First-principles data

RbNaPo (P4/nmm) by mBEEF -> volume 40.1 Å3/atom
CoPSe (P21/c), +2.4% biaxial strain in the (100) plane, other dimensions held by DFT-r2SCAN -> direction-averaged in-plane stress σ_ip (positive for tension) 7.989 GPa
B7N5P2 (R3m), +0.75% biaxial strain in the (11-20) plane by DFT-r2SCAN -> volume 7.5 Å3/atom
VNbTaO6 (P42nm), spins ferromagnetic by DFT-r2SCAN -> lattice parameter a 4.774 Å, c-axis lattice parameter 9.090 Å, density 6.745 g/cm3, avg. NN distance r_NN 1.996 Å
ScAg5 (C2/m), -1% biaxial strain in the (010) plane by HSEsol -> volume 17.4 Å3/atom
CaAl2 (R-3m) by TM (remark: doubtful: it relaxed to a cell whose proportions differ from the given one's by over 8%) -> DOS within ~0.2 eV of E_F 0.487 states/eV per atom, mean magnitude of the group velocity on the Fermi surface 6.655 10⁵ m/s
InGa5AsSb5 (P3m1) by DFT-r2SCAN -> enthalpy of formation -0.26 eV atom⁻¹
ZnAlSbSe (R3m) by DFT-r2SCAN -> enthalpy of formation -0.53 eV atom⁻¹
Ge2MnTe4 (R-3m) by rev-vdW-DF2 -> magnetic moment per atom 0.43 Bohr magnetons per atom
Sc2H2FBr3 (P3m1) by PET-MAD-S 1.6+D3(BJ) (machine-learned potential) -> volume 16.7 Å3/atom
Sr2IrGe (R3m) by DFT-PBEsol -> enthalpy of formation -0.47 eV atom⁻¹
Ti2Ru2Co2ZnAl (P-4m2) by SevenNet-0 (machine-learned potential) -> wavenumber of the lowest-lying optical phonon at the Brillouin zone centre (negative if imaginary) 96.11 cm-1